At the r²SCAN+rVV10 level, an adsorbed Ta monomer on compressively strained Au(111) (3%, biaxial) (remark: this method missed its lab check on metal adatoms; functionals disagree on its spin; one such structure, met by chance) shows an adsorption energy of the atom from vacuum, after it has incorporated into or reconstructed the surface of -7.583 eV.
At the r²SCAN+rVV10 level, Cu/Zn(0001) (single adatom, B step, triangular microfacet) (remark: this method missed its lab check on metal adatoms; one such structure, met by chance) shows an adsorption energy of the atom from vacuum, after it has incorporated into or reconstructed the surface of -3.550 eV.
At the DFT (PBEsol) level, a single Co adatom on Cu(100) with W in a quarter of its top layer (remark: the same calculation in r2SCAN+rVV10 missed its lab check on metal adatoms; a lower site may have been missed; the added element's arrangement is assumed; one such structure, met by chance) shows an adsorption energy of the atom from vacuum, after it has incorporated into or reconstructed the surface of -6.124 eV.
According to r²SCAN+rVV10, a single Pt atom adsorbed on the H-passivated Si(100)-2×1 surface with one H per dimer atom (remark: this method missed its lab check on metal adatoms; one such structure, met by chance) has an adsorption energy of the atom from vacuum, after it has incorporated into or reconstructed the surface of -5.401 eV.
According to DFT (PBEsol), a single Hf adatom at a B step (with a triangular microfacet) of Pd(111) (remark: the same calculation in r2SCAN+rVV10 missed its lab check on metal adatoms; the program warned about an electronic state; one such structure, met by chance) has an adsorption energy of the atom from vacuum, after it has incorporated into or reconstructed the surface of -10.032 eV.
At the r²SCAN+rVV10 level, a single Ni atom adsorbed at a close-packed step of Al(100) (remark: this method missed its lab check on metal adatoms; one such structure, met by chance) shows an adsorption energy of the atom from vacuum, after it has incorporated into or reconstructed the surface of -5.406 eV.